DFT results

Q: What does MACE-MPA-0 (machine-learned potential) give for NiCo6Ag (space group P4/mmm)?
A: The bulk modulus is 177 GPa.

Q: What does AM05 give for tetragonal AlCrPt2 (space group No. 123) (on the lattice of CrPt2Ga)?
A: The density of states within about 0.4 eV of the Fermi level is 0.451 states/eV per atom and the largest spin moment on one atom is 3.429 μB.

Task: estimate the HSE06+D3 result for SiP2O6F2 (space group P-3) (+1.5% biaxial strain in the (0001) plane) (remark: doubtful).
Answer: hole mass (harmonic mean over directions) 2.498 m_e

Task: estimate the r2SCAN+D3(BJ) result for monoclinic Cl3H (space group No. 11).
Answer: median energy of the optical transitions 11.14 eV

Q: What does DFT (PBEsol) give for monoclinic As2Ni8P (space group No. 12) (-1.6% biaxial strain in the (001) plane)?
A: The calculated band gap is 0.0 eV.

Task: estimate the GW (G0W0 from r2SCAN) result for C4H5AsO4S (space group P-1).
Answer: calculated smallest direct gap 4.874 eV

Q: What does DFT (r2SCAN) give for monoclinic Ge2Li2Te3 (space group No. 12)?
A: The median energy of the optical transitions is 2.195 eV.

Q: What does DFT (r2SCAN) give for orthorhombic AlGa4InN6 (space group No. 65) (+0.8% uniaxial strain along [001])?
A: The calculated smallest direct gap is 1.965 eV.

Q: What does DFT (r2SCAN) give for trigonal F6InSrV (space group No. 149) (on the lattice of CaInVF6)?
A: The largest spin moment on one atom is 1.850 μB.

Q: What does DFT (PBEsol) give for triclinic Cd8Mg2SSeTe8 (space group No. 1) (at 3 GPa)?
A: The electron effective mass is 0.10 electron masses.

Q: What does DFT (PBEsol) give for Sr2HfIrO6 (space group C2/m)?
A: The volume is 13 Å³ per atom.

Task: estimate the r2SCAN+rVV10 result for tetragonal O4Pb3 (space group No. 135).
Answer: calculated smallest direct gap 1.550 eV

Q: What does MACE-MPA-0 (machine-learned potential) give for tetragonal Ir4Mn3 (space group No. 139)?
A: The formation energy is -0.1 eV per atom.

Q: What does DFT (PBEsol) give for NbMoAuAl5 (space group Pmm2)?
A: The lowest optical phonon at the zone centre (negative if imaginary) is 92.83 cm⁻¹.

Task: estimate the DFT-LDA result for face-centered cubic Rn.
Answer: onset of strong absorption (10 per μm) 5.409 eV, reflectance at 589 nm 6.026 %, refractive index at 589 nm 1.651, extinction coefficient at 589 nm 0.000, refractive index at 193 nm 2.151 and extinction coefficient at 193 nm 0.341

Task: estimate the DFT (r2SCAN) result for orthorhombic Ga2GeTe (space group No. 39).
Answer: formation energy -0.2 eV per atom